DFT results

Formula & Space group & System & Functional & Remark & Result \\
\hline
Hg$_{3}$BiI$_{3}$ & Pm & -4.5% strain along the [010] axis, no transverse cell relaxation & DFT (r2SCAN) & - & average nearest-neighbor distance ⟨d$_{NN}$⟩ 2.834 Å; d$_{min}$(Hg–first shell) 2.757 Å; maximum first-shell bond length around mercury 3.219 Å \\
ordered MgSe$_{0.125}$Te$_{0.875}$ & Pmm2 & - & MACE-MPA-0 (machine-learned potential) & - & compression modulus 38 GPa \\
RhCu & Pm-3m & - & optB86b-vdW & - & theoretical band gap E$_{g}$ 0.00 eV \\
CdSbSe$_{2}$Cl & C2/m & - & DFT (r2SCAN) & - & average volume per atom 27.1 Å^3/atom \\
VWMoMn & P42/mmc & +0.5% uniaxial strain along [001] & DFT-PBEsol & - & electronic DOS in a window of about ±0.2 eV centered on the Fermi energy 0.488 states/eV per atom; ΔE vs. the undeformed cell 0.430 meV/atom; σ$_{uniaxial}$ (tensile > 0) 2.150 GPa \\
InB$_{2}$N$_{2}$P & P3m1 & - & DFT-PBEsol & - & formation enthalpy -0.05 eV atom⁻¹ \\
MgCu$_{5}$S$_{3}$Te$_{3}$ & P3m1 & - & DFT-PBEsol & - & average volume per atom 20.9 Å^3/atom \\
Ba$_{2}$FeZnN & P4/mmm & - & DFT-PBEsol & not the ground state; doubtful & compression modulus 61 GPa \\